Computed values

Q: What does HSE06@PBE give for a (11-20)-oriented surface of rhombohedral ordered Cd<sub>0.5</sub>Hg<sub>0.5</sub>S [R3m] (d<sub>slab</sub> = 4.1 Å)?
A: The calculated smallest direct gap is 2.486 eV.

Task: estimate the r2SCAN result for a (100)-oriented surface of orthorhombic NiPdGe<sub>2</sub> [Pmn2<sub>1</sub>] (d<sub>slab</sub> = 7.1 Å).
Answer: work function 4.58 eV

Q: What does PBE give for the (11-20) surface of CrN [P-6m2] (8.0 Å film)?
A: The work function is 4.22 eV.

Q: What does PBEsol give for tetragonal Al<sub>2</sub>GaP<sub>3</sub> [I-4m2]?
A: The volume is 20.4 Å³/atom.

Q: What does vdW-DF-C09 give for Zn substituting for Si in B20 CoSi [P213] (1 in 16) (remark: doubtful)?
A: The net spin moment of the cell is 0.467 μB and the largest spin moment on one atom is 0.043 μB.

Q: What does SevenNet-0+D3(BJ) (machine-learned potential) give for a neutral H interstitial in rock-salt CsF [Fm-3m] (32-atom cell, F-rich) (remark: doubtful: the cell's symmetry or starting geometry may have kept it from a lower structure)?
A: The defect formation energy is 0.15 eV.

Q: What does PBE give for Mg2PBr [R3m]?
A: The lattice constant a is 4.280 Å, the lattice constant c is 21.44 Å, the density is 2.336 g/cm³, the mean distance to the nearest neighbour is 2.508 Å and the shortest distance between two atoms is 2.389 Å.

Q: What does MACE-MPA-0 (machine-learned potential) give for θ-TaN [P-6m2]?
A: The energy of formation is -1.10 eV/atom.
As measured, TaN (hexagonal) has a formation enthalpy of -251 kJ/mol (298 K).

Task: estimate the PBE result for substitutional Bi on the Sn site (Bi<sub>Sn</sub>) in shandite SnInCo<sub>3</sub>S<sub>2</sub> (1 of 4 replaced).
Answer: net spin moment of the cell 1 μB and largest spin moment on one atom 0.120 μB

Task: estimate the PBEsol result for a neutral W vacancy in TaWO4 [Cmmm] (24-atom cell, from the pure elements).
Answer: defect formation energy 0.69 eV

Q: What does LDA give for a free-standing 2D crystal of orthorhombic InBr [Cmcm] (3 layers thick)?
A: The mean electron mass is 0.18 m_e.

Task: estimate the PBEsol result for Si substituting for As (next to 4 Nb and 2 Ta) in TaNb3As2P2 [Pmm2] (12.5% Si).
Answer: density of states within about 0.4 eV of the Fermi level 0.281 states/eV per atom